First-principles data

intermetallic Pd3Al (space group P6_3/mmc), using the Ag3Al cell parameters; SCAN; calculated band gap 0.00 eV